1. ZnCu2SiSe2S2 (space group Pc), (110) surface plane: DFT (r2SCAN) surface energy 0.3 J m-2
2. Be2CuNi3 (space group P4/mmm), (110) surface plane, spin-paired calculation: r2SCAN+rVV10 surface energy 2.8 J m-2
3. PbRb4P2Se8 (space group Ibam), (031) surface plane: r2SCAN+rVV10 surface energy 0.3 J m-2
4. PtNi4Mg (space group F-43m), (111) surface plane: DFT (r2SCAN) surface energy 1.7 J m-2
5. Rh3Fe13 (space group P4/mmm), (111) surface plane: DFT (r2SCAN) surface energy 2.6 J m-2
6. Al16Ru7Zr6 (space group Fm-3m), (211) surface plane: DFT (r2SCAN) surface energy 2.1 J m-2
7. Sn2CuAs3 (space group Cc), (13-1) surface plane: DFT (r2SCAN) surface energy 0.6 J m-2
8. Nd3AlSe6 (space group Cmc21), (021) surface: r2SCAN+rVV10 surface energy 0.7 J m-2
9. Ti3SnO (space group Cmcm), (130) surface: DFT (r2SCAN) surface energy 1.2 J m-2
10. Nb2SbO6F (space group Imma), (031) surface plane: DFT (r2SCAN) (remark: perhaps lowered by a distortion) surface energy 0.2 J m-2
11. orthorhombic perovskite ZrSrO3 (space group Pnma), (121) surface plane: DFT (r2SCAN) surface energy 1.3 J m-2
12. In6Pb (space group R-3), (10-10) surface: DFT (r2SCAN) (remark: perhaps lowered by a distortion) surface energy 0.3 J m-2
13. Ir3Tc (space group P6_3/mmc), (20-21) surface plane: DFT (r2SCAN) surface energy 2.9 J m-2
14. ZnAu2Mg3 (space group P-3m1), (11-20) surface plane: DFT (r2SCAN) surface energy 0.9 J m-2
15. CuNa2P (space group Cmcm), (100) surface plane: DFT (r2SCAN) surface energy 0.5 J m-2
16. Sn6Mn6Mg (space group P6/mmm), (0001) surface plane: DFT (r2SCAN) surface energy 0.8 J m-2